- CsRbLiRhBr$_{6}$ (space group P3m1), ε$_{biax}$ = +3% in the (11$\bar{2}$0) plane: r2SCAN meta-GGA volume per atom 32.7 Å³/atom
- SnGeO$_{4}$ (space group I$\bar{4}$m2), at 5 gigapascals: DFT (PBEsol) volume per atom 11.8 Å³/atom
- SrYAu$_{2}$Cu$_{2}$ (space group P$\bar{3}$m1): DFT (PBEsol) volume per atom 21.3 Å³/atom
- V$_{3}$In (space group Pm$\bar{3}$n), at 6 gigapascals: MACE-MPA-0 (machine-learned potential) volume per atom 14.7 Å³/atom